According to hybrid DFT (HSE06), tetragonal Cu₂ZnBr₄ (101) in I-42m, No. 121 (5.0 Å thin film) has a CBM depth below vacuum of 2.99 eV.
At the DFT-PBEsol level, orthorhombic Ag₂S₃ (100) in Fdd2, No. 43 (12.0 Å thin film) shows a CBM depth below vacuum of 4.50 eV.
At the DFT-PBEsol level, trigonal YAgS₂ (11-20) in P3m1, No. 156 (8.0 Å thin film) shows a CBM depth below vacuum of 3.17 eV.
According to HSE12, a freestanding sheet of triclinic Si₂Te₂I in P-1, No. 2 (1L nanosheet) has a CBM depth below vacuum of 3.13 eV.
According to DFT-PBEsol, the (010) surface of MgCd4Se2Te3 in Cm (4.5 Å film) has a CBM depth below vacuum of 3.52 eV.
According to hybrid DFT (HSE06), the (001) surface of PbPo in Fm-3m (9.9 Å film) has a CBM depth below vacuum of 3.82 eV.
At the r2SCAN+D3(BJ) level, the (100) surface of RbMgSb in P4/nmm (17.0 Å film) shows a CBM depth below vacuum of 2.23 eV.
According to DFT (LDA), a freestanding sheet of monoclinic Sb₂AsS₂ in C2/m, No. 12 (3L) has a CBM depth below vacuum of 4.10 eV.
At the hybrid DFT (HSE06) level, monoclinic VAlO₃ (100) in P2₁/m, No. 11 (19.6 Å thin film) (remark: not the ground state) shows a CBM depth below vacuum of 3.54 eV.
At the WC level, monoclinic ordered Mg₀.₅Hg₀.₅S (010) in Cm, No. 8 (9.4 Å thin film) (remark: doubtful: the cell's symmetry or starting geometry may have kept it from a lower structure) shows a CBM depth below vacuum of 3.97 eV.
According to DFT (r2SCAN), tetragonal Pb₄SnSSe₄ (110) in I4/m, No. 87 (13.5 Å thin film) has a CBM depth below vacuum of 3.43 eV.
According to HSEsol, monoclinic BeZnS₂ (11-20) in Cm, No. 8 (5.4 Å thin film) has a CBM depth below vacuum of 3.58 eV.
According to HISS+SOC, the (110) surface of Cs2KRhCl6 in Fm-3m (14.9 Å film) has a CBM depth below vacuum of 3.31 eV.
At the DFT (r2SCAN) level, trigonal LiGaPb₂O₆ (10-10) in P-31m, No. 162 (4.7 Å thin film) shows a CBM depth below vacuum of 5.65 eV.
At the hybrid DFT (HSE06) level, tetragonal ordered Ga₀.₅Al₀.₅Sb (110) in I-42d, No. 122 (8.7 Å thin film) shows a CBM depth below vacuum of 3.86 eV.
According to HISS, a (110)-oriented slab of Rb₂TeO₂F₄ (thickness ≈ 10 Å, indexed as {10-10} in the underlying hexagonal cell, Tl substituted for the outermost Rb) has a CBM depth below vacuum of 2.57 eV.
At the N12 level, a freestanding sheet of CaZnAsCl shows a CBM depth below vacuum of 3.78 eV.
According to hybrid DFT (HSE06), monoclinic LiInSi₂O₆ (001) in C2/c, No. 15 (5.1 Å thin film) has a CBM depth below vacuum of 4.07 eV.
According to r2SCAN+D3(BJ), monoclinic scandium niobate (110) in C2/m, No. 12 (11.1 Å thin film) has a CBM depth below vacuum of 3.38 eV.
At the WC level, the (100) surface of NaAuI3 in C2/m (11.0 Å film) shows a CBM depth below vacuum of 5.18 eV.
According to rVV10, a sheet of RhPoAt in C2/m (3 layers) has a CBM depth below vacuum of 4.43 eV.
At the hybrid DFT (HSE06) level, hexagonal BaZnSi (11-20) in P6₃/mmc, No. 194 (4.3 Å thin film) shows a CBM depth below vacuum of 2.03 eV.
According to DFT (r2SCAN), a neutral S vacancy defect (Vac(S)) (site 3 of 3) in a sheet of WMoS₃Se (calculated in a cell of 36 atoms) (remark: doubtful) has a CBM depth below vacuum of 4.77 eV.
According to PBEsol+D4+SOC, tetragonal perovskite cesium strontium chloride (100) (3.9 Å thin film) has a CBM depth below vacuum of 2.09 eV.